PBE (216 sites) run on NV⁻ center in 3C-SiC with Sn at a side site under (+2, +2, −2)% strain finished: fine-structure parameter D = 858.4 MHz, isotropic part of the ¹³C hyperfine tensor at C1 = 74.1 MHz, dipolar part b of the ¹³C hyperfine tensor at C1 = 18.8 MHz